Computed values

Q: What does PET-MAD (on structures that it relaxed, not DFT) give for the (001) facet of NdNiRuP$_2$ (P4/nmm, no. 129)?
A: The activation energy for dissociative chemisorption of CO(g) (ML potential energies and geometries) is 0.00 eV and the MLIP activation barrier E$_a$ for dissociation of adsorbed CO at MLIP-optimized geometries is 0.85 eV.